Calculated properties

LAK predicts that a neutral missing sulfur atom (site 2 of 5) in orthorhombic Pb₄Mg₂S₅Se [No. 25] (24-atom cell, from the pure elements) (remark: doubtful: it includes the strain energy of another functional's geometry) has a formation energy E_f of 2.6 eV. MACE-MPA-0 (machine-learned potential) predicts that a neutral Cl vacancy in LiAgCl2 [P-4m2] (32-atom cell, from the pure elements) has a formation energy E_f of 2.9 eV. r²SCAN+D4 gives a neutral lithium interstitial in rhombohedral LaBaNO [No. 160] (28-atom cell, from the pure elements) a formation energy E_f of 1.0 eV. SCAN+rVV10 gives a neutral missing nitrogen atom (site 8 of 8) in monoclinic ZnN₆ [No. 5] (42-atom cell, Zn-rich) (remark: doubtful: it includes the strain energy of another functional's geometry) a formation energy E_f of 0.5 eV.